DFT results

OH-terminated amorphous SiO<sub>2</sub> (4.1 OH nm⁻²), O atom (in a molecule with no bond to the surface; bonded to H and C; donating an H bond to O) of intact adsorbed acetylacetone (enol), surface concentration Γ = 0.69 nm⁻²
functional: HSE06 ΔSCF on r2SCAN+rVV10 geometries
remark: its lab check passed, but had no case like this; one small patch, and a learned potential made the glass; the surface is metastable, as it has a lower form
core-level O 1s binding energy (from the vacuum level of the adsorbate-free surface, calibrated to one measured line): 538.76 eV
core-level O 1s binding-energy shift (relative to the substrate's own line): 0.59 eV